amorphous SiO2 surface with 4.1 OH per nm², after Ru(cymene)(chd) adsorption via H transfer from O-H* to chd, giving O-Ru(cymene)(chd·H)*, reaction Ru(cymene)(chd·H)* + H2 → Ru(chd·H)(H2)* + cymene (with further changes of bonds), A = 1.45 nm² per cell | r²SCAN+rVV10 (remark: not checked against measurements; a lower path may exist; one patch of a glass that a learned potential made; the precursor's own reaction is doubtful; the saddle covers only part of the step; the slab has a lower form) | activation barrier relative to the adsorbed state: 1.35 eV | transition-state level, with the zero of energy at the separated reactants: 1.21 eV
bare Ru(0001) surface, triisobutylaluminium adsorbed on a full inhibitor layer of aniline (bound by aniline → C6H6N* + ½ H2; 1.9 per nm²), A = 1.57 nm² per cell | transition-state theory on rev-vdW-DF2//r²SCAN+rVV10 (remark: not checked against measurements; with estimated vibrations) | activation energy for molecular desorption from the Arrhenius equation at 250 °C: 1.80 eV | common logarithm of k_des in s⁻¹ for the molecularly adsorbed species leaving intact at 150 °C: -1.9 | common logarithm of k_des in s⁻¹ for the molecularly adsorbed species leaving intact at 250 °C: 2.2 | common logarithm of k_des in s⁻¹ for the molecularly adsorbed species leaving intact at 350 °C: 5.0
bare W(110) surface, bis(acetylacetonato)dioxomolybdenum adsorbed on a full inhibitor layer of acetylacetone (enol) (bound by Hacac → C5H7O2* + ½ H2; 2.7 per nm²), less one molecule per cell,, cell footprint 1.48 nm², gas pressure set to 10 Pa | transition-state theory on r²SCAN+rVV10 (remark: not checked against measurements; with estimated vibrations) | log₁₀ of the equilibrium fractional surface coverage of the undissociated molecule at 250 °C, reactions excluded: 0.0
bare Cu(111) surface, reaction RuO4 → RuO4* (between the inhibitors) at a full inhibitor layer of thiophene (bound by thiophene → C4H3S* + ½ H2; 4.7 per nm²), cell footprint 1.48 nm², gas pressure set to 10 Pa | transition-state theory on r²SCAN+rVV10 (remark: not checked against measurements; from a constrained structure, not a true saddle; the adsorbed precursor is ionized, so this holds only at about one per cell; the inhibitors move aside, over an unknown barrier; the top may be a constrained point on the way into the layer; with estimated vibrations) | Arrhenius activation energy of the reaction from the adsorbed state at 250 °C: 0.34 eV | log10 of the attempt frequency for reaction from the adsorbed state in s⁻¹ at 250 °C: 11.9 | base-10 logarithm of the unimolecular rate constant from the adsorbed state in s⁻¹ at 250 °C: 8.6
bare (100) face of TiC, reaction Ru(tmm)(CO)3 → Ru(tmm)(CO)2* + CO* (Ru(tmm)(CO)3 = tricarbonyl(trimethylenemethane)ruthenium), cell footprint 1.21 nm², gas pressure set to 10 Pa | transition-state theory on r²SCAN+rVV10 (remark: this method missed its lab check on sticking probabilities; a lower, reacted state exists; the product can fall back, so it assumes a further step that takes 1 s) | base-10 logarithm of the per-site net rate in s⁻¹ at 150 °C, assuming no competing reactions: -4.4 | base-10 logarithm of the per-site net rate in s⁻¹ at 250 °C, assuming no competing reactions: -3.9 | base-10 logarithm of the per-site net rate in s⁻¹ at 350 °C, assuming no competing reactions: -5.7 | base-10 logarithm of the per-site net rate in s⁻¹ at 450 °C, assuming no competing reactions: -7.2
amorphous HfO2 with 6.7 OH per nm², reaction O-[C5H10F3Si]* + Hf(NMe2)4 → O-Hf(NMe2)3* + [C5H10F3Si]NMe2 (Hf(NMe2)4 = tetrakis(dimethylamido)hafnium) at a full inhibitor layer of (dimethylamino)dimethyl(3,3,3-trifluoropropyl)silane (bound by SiMe2(C2H4CF3)(NMe2) + H* → SiC5H10F3* + C2H7N; 1.7 per nm²), 1.19 nm² cell, gas at 10 Pa | transition-state theory on rev-vdW-DF2//r²SCAN+rVV10 (remark: not checked against measurements; an unconfirmed saddle; one patch of a glass that a learned potential made; other bonds change too; with estimated vibrations) | base-10 logarithm of the per-site net rate in s⁻¹ at 150 °C, assuming no competing reactions: -17.6 | base-10 logarithm of the per-site net rate in s⁻¹ at 250 °C, assuming no competing reactions: -15.8 | base-10 logarithm of the per-site net rate in s⁻¹ at 350 °C, assuming no competing reactions: -14.7
hexagonal La2O3(0001) surface with a hydroxyl density of 10.0 OH/nm², reaction MoCl5 → MoCl4* + Cl* at a full inhibitor layer of aniline (bound by aniline + OH* → C6H6N* + H2O; 3.3 per nm²), A = 1.20 nm² per cell | r²SCAN+rVV10 (remark: not checked against measurements; a higher saddle may lie on the way; an unconfirmed saddle; other bonds change too; the inhibitors move aside, over an unknown barrier; the slab has a lower form; the surface has many forms, and lower ones may exist) | transition-state level, with the zero of energy at the separated reactants: -0.44 eV | transition-state energy difference between the inhibited and uninhibited surfaces (inhibited − uninhibited, each at its best site): 3.75 eV
hydroxylated rutile SnO2(110), with 4.7 terminal OH and 4.7 bridging OH per nm², reaction O-H* + Ru(EtCp)2 → O-Ru(EtCp)* + EtCpH (Ru(EtCp)2 = bis(ethylcyclopentadienyl)ruthenium), cell footprint 1.29 nm², gas pressure set to 10 Pa | transition-state theory on HSE06-D3(BJ)//r²SCAN+rVV10 (remark: r2SCAN+rVV10 missed its lab check on sticking probabilities; an electron probably moves on adsorption; sensitive to the slab's thickness) | Arrhenius activation energy of the reaction from the adsorbed state at 250 °C: 2.36 eV | base-10 logarithm of the unimolecular rate constant from the adsorbed state in s⁻¹ at 250 °C: -9.2
bare (100) face of TiN, reaction [C7H8N]* + MoO2Cl2 → Cl* + [C7H8N]MoO2Cl at a full inhibitor layer of p-toluidine (bound by toluidine → C7H8N* + ½ H2; 5.6 per nm²), less one molecule per cell,, A = 1.78 nm² per cell | rev-vdW-DF2//r²SCAN+rVV10 (remark: not checked against measurements; in the adsorbed product the ligand only bridges to the surface) | reaction energy with the products still adsorbed, referenced to the separated reactants: -0.94 eV
bare Mo(110), H2 adsorbed on a full inhibitor layer of 2,2,6,6-tetramethyl-3,5-heptanedione (enol) (bound by Hthd → C11H19O2* + ½ H2; 1.3 per nm²), 1.54 nm² cell | RPBE//r²SCAN+rVV10 (remark: r2SCAN+rVV10 missed its lab check on layers' densities and losses; a bond of the adsorbed molecule is much longer than in the gas) | molecular ΔE_ads (negative for binding): -0.12 eV
silicon (100) surface, 2×1 dimer reconstruction, with one chlorine atom on each dimer atom, reaction MoOCl4 → MoOCl4 (which only trades Cl with the surface, and is left with no bond to it), A = 1.18 nm² per cell | rev-vdW-DF2//r²SCAN+rVV10 (remark: not checked against measurements; a product has no bond to the surface, and might desorb) | reaction energy with the products still adsorbed, referenced to the separated reactants: -0.27 eV
bare (110) face of NiAl, reaction [C4H9S]* + HfCl4 → Cl* + [C4H9S]HfCl3 at a full inhibitor layer of butanethiol (bound by BuSH → C4H9S* + ½ H2; 6.5 per nm²), cell footprint 0.92 nm², gas pressure set to 10 Pa | transition-state theory on r²SCAN+rVV10 (remark: not checked against measurements; a higher saddle may lie on the way; an inhibitor lifts off the surface, over an unknown barrier; an unconfirmed saddle; the separated products may be too high; with estimated vibrations) | base-10 logarithm of the per-site net rate in s⁻¹ at 150 °C, assuming no competing reactions: -15.2 | base-10 logarithm of the per-site net rate in s⁻¹ at 250 °C, assuming no competing reactions: -12.4 | base-10 logarithm of the per-site net rate in s⁻¹ at 350 °C, assuming no competing reactions: -10.4
hydroxylated wurtzite ZnO(0001), with 5.6 bridging OH per nm², reaction HfCl4 → HfCl3* + Cl* at a full inhibitor layer of butanethiol (bound by BuSH + OH* → C4H9S* + H2O; 5.5 per nm²), less one molecule per cell,, 1.44 nm² cell, gas at 10 Pa | transition-state theory on r²SCAN+rVV10 (remark: not checked against measurements; from a constrained structure, not a true saddle; in the adsorbed product the ligand only bridges to the surface; other bonds change too; the polar slab has an unscreened field; the top may be a constrained point on the way into the layer; the top of the way in, as none of the reaction's own was located; with estimated vibrations) | base-10 logarithm of the per-site net rate in s⁻¹ at 150 °C, assuming no competing reactions: -4.7 | base-10 logarithm of the per-site net rate in s⁻¹ at 250 °C, assuming no competing reactions: -4.0 | base-10 logarithm of the per-site net rate in s⁻¹ at 350 °C, assuming no competing reactions: -3.5
bare tetragonal W2N(001) (β-Mo2N structure type), reaction HfCl4 → HfCl3* + Cl*, cell footprint 1.46 nm², gas pressure set to 10 Pa | transition-state theory on optB88-vdW//r²SCAN+rVV10 (remark: r2SCAN+rVV10 missed its lab check on sticking probabilities; a structure isn't fully relaxed; its electronic state is in doubt; the product can fall back, so it assumes a further step that takes 1 s; the slab has a lower form) | base-10 logarithm of the per-site net rate in s⁻¹ at 150 °C, assuming no competing reactions: -7.4 | base-10 logarithm of the per-site net rate in s⁻¹ at 250 °C, assuming no competing reactions: -5.8 | base-10 logarithm of the per-site net rate in s⁻¹ at 350 °C, assuming no competing reactions: -4.8 | base-10 logarithm of the per-site net rate in s⁻¹ at 450 °C, assuming no competing reactions: -4.0
OH-covered wurtzite CoO(0001) (5.7 bridging OH/nm²) as a model for the native oxide on Co, tetrakis(dimethylamido)hafnium adsorbed on a full inhibitor layer of bis(dimethylamino)dimethylsilane (bound by SiMe2(NMe2)2 + H* → SiC4H12N* + C2H7N; 2.8 per nm²), A = 1.40 nm² per cell | optB88-vdW//r²SCAN+rVV10 (remark: not checked against measurements; this method nearly closes the oxide's gap) | molecular ΔE_ads (negative for binding): -0.86 eV
clean NiSi(010) (Pnma setting, b the shortest axis), tetrakis(dimethylamido)hafnium adsorbed, cell footprint 1.13 nm², gas pressure set to 10 Pa | transition-state theory on optB88-vdW//r²SCAN+rVV10 (remark: not checked against measurements; crowded by its periodic images; the slab has a lower form) | log₁₀ of the equilibrium fractional surface coverage of the undissociated molecule at 250 °C, reactions excluded: 0.0
bare WC(0001), ending in W, tetrakis(ethylmethylamido)hafnium adsorbed, 0.88 nm² cell | rev-vdW-DF2//r²SCAN+rVV10 (remark: not checked against measurements; a lower, reacted state exists; crowded by its periodic images) | molecular ΔE_ads (negative for binding): -3.56 eV
amorphous Al2O3 surface bearing 7.2 OH groups per nm², reaction O-[C3H9Si]* + InMe3 → O-InMe2* + [C3H9Si]Me (InMe3 = trimethylindium) at a full inhibitor layer of (dimethylamino)trimethylsilane (bound by SiMe3(NMe2) + H* → SiC3H9* + C2H7N; 2.7 per nm²), A = 1.11 nm² per cell | r²SCAN+rVV10 (remark: one patch of a glass that a learned potential made; the slab has a lower form) | d(Si–C) of the reacting pair at the TS: 2.25 Å | d(In–O) of the reacting pair at the TS: 2.17 Å | d(Si–O) of the reacting pair at the TS: 1.78 Å | d(In–C) of the reacting pair at the TS: 2.46 Å
bare cubic TaN(100), distorted, reaction hexyne → C6H9* + H* (by C-H scission, on the surface's metal atoms; hexyne = 3-hexyne), 1.54 nm² cell | rev-vdW-DF2//r²SCAN+rVV10 (remark: not checked against measurements; a structure isn't fully relaxed; its electronic state is in doubt; the ideal slab's distortion is peculiar to this cell) | reaction energy with the products still adsorbed, referenced to the separated reactants: -2.48 eV
bare C54-TiSi2(001), reaction C6H9* + H2O → hexyne + OH* at a full inhibitor layer of 3-hexyne (bound by hexyne → C6H9* + H*; 2.6 per nm²), 1.57 nm² cell | rev-vdW-DF2//r²SCAN+rVV10 (remark: r2SCAN+rVV10 missed its lab check on layers' densities and losses; the slab has a lower form) | product desorption energy: 1.58 eV
amorphous WO3 with 4.1 OH per nm² (a model of tungsten's native oxide), reaction Mo(MeCp)(CO)2(NO) → Mo(CO)2(NO)* + MeCp* (Mo(MeCp)(CO)2(NO) = dicarbonyl(methylcyclopentadienyl)(nitrosyl)molybdenum), 1.46 nm² cell, gas at 10 Pa | transition-state theory on r²SCAN+rVV10 (remark: this method missed its lab check on sticking probabilities; from a constrained structure, not a true saddle; one patch of a glass that a learned potential made; with estimated vibrations) | log10 of the attempt frequency for reaction from the adsorbed state in s⁻¹ at 250 °C: 12.6 | base-10 logarithm of the unimolecular rate constant from the adsorbed state in s⁻¹ at 250 °C: -0.4
amorphous Si3N4 with 4.3 × 10¹⁴ F/cm² and 4.3 × 10¹⁴ NH/cm², reaction N-H* + RuCp2 → N-Ru(C5H5)* + CpH (RuCp2 = bis(cyclopentadienyl)ruthenium), A = 1.16 nm² per cell | ωB97M-V//r²SCAN+rVV10 (remark: r2SCAN+rVV10 missed its lab check on barriers; a higher saddle may lie on the way; its edge-sharing tetrahedra may be unusually reactive; one patch of a glass that a learned potential made; the slab has a lower form) | activation barrier relative to the adsorbed state: 2.87 eV | transition-state level, with the zero of energy at the separated reactants: 2.12 eV
a-MoO3 surface (4.1 OH nm⁻²) representing the native oxide of molybdenum, H2O adsorbed on a full inhibitor layer of 3-hexyne (bound by hexyne + H* → C6H11*; 2.7 per nm²), A = 1.46 nm² per cell | HSE06-D3(BJ)//r²SCAN+rVV10 (remark: r2SCAN+rVV10 missed its lab check on layers' densities and losses; one patch of a glass that a learned potential made) | molecular ΔE_ads (negative for binding): -0.75 eV
disordered RuO2 layer on Ru(0001), with 3.8 OH per nm² (a model of ruthenium's native oxide), H2 adsorbed on a full inhibitor layer of bis(dimethylamino)dimethylsilane (bound by SiMe2(NMe2)2 + H* → SiC4H12N* + C2H7N; 1.9 per nm²), A = 1.57 nm² per cell | RPBE//r²SCAN+rVV10 (remark: r2SCAN+rVV10 missed its lab check on layers' densities and losses; its electronic state is in doubt; one patch of a glass that a learned potential made; the reference surface relaxed to a lower form) | molecular ΔE_ads (negative for binding): 0.05 eV